Crystal	System	Method	Remark	Result
near-interface N dangling bond back-bonded to three Ga atoms in HfO2/GaN(0001)	HfO2/GaN interface 2, nitrogen-polar (000-1) orientation of the GaN, 1.3 Å into the GaN	TASK	one site in one model; a metastable level in HSE06; the defect moves or rebonds away from this site; the same calculation in HSE06 failed its lab check on Si and SiC	defect transition level (+1/0) above E_V of GaN 0.85 eV
gas-phase dissociative ionization e⁻ + SiMe3(CF3) → SiMe3 + CF3⁺ + 2 e⁻	-	PBE0-D3(BJ)//ωB97X-D3(BJ)	not checked against measurements	thermochemical threshold at 0 K 12.85 eV